DFT results

- Σ3 (111)[1-10] symmetric tilt grain boundary in bcc W, tension along z (GB normal) at 0 K, εxx = εyy = 0, 30-site bicrystal, min. width 4.5 Å, inter-GB distance 14 Å, ENCUT = 520 eV, εzz referred to the pure bicrystal length, σzz > 0 for tension: PBEsol (remark: not fully relaxed) tensile stress at 24% strain 30.3 GPa
- a perfect crystal of fcc Rh, pulled normal to (111) at 0 K with the lateral lattice held and no shear, in its smallest cell, which allows no slip, tension positive: RPBE tensile stress at 30% strain 31.8 GPa
- Σ3 (111)[1-10] symmetric tilt grain boundary in bcc Mo, tension along z (GB normal) at 0 K, εxx = εyy = 0, 30-site bicrystal, min. width 4.5 Å, inter-GB distance 14 Å, ENCUT = 450 eV, εzz referred to the pure bicrystal length, σzz > 0 for tension: PBEsol tensile stress at 0% strain -0.6 GPa, tensile stress at 3% strain 9.4 GPa, tensile stress at 6% strain 17.3 GPa, tensile stress at 9% strain 23.7 GPa, tensile stress at 12% strain 28.9 GPa, tensile stress at 15% strain 33.1 GPa
- perfect crystal of CsCl-type NiAl, tension normal to (111) at 0 K, lateral lattice fixed, no shear, smallest cell so no slip is possible, tensile stress positive: RPBE tensile stress at 18% strain 22.8 GPa, tensile stress at 21% strain 23.4 GPa, tensile stress at 24% strain 23.6 GPa, tensile stress at 24.75% strain 23.6 GPa, tensile stress at 25.5% strain 23.6 GPa, tensile stress at 27% strain 23.5 GPa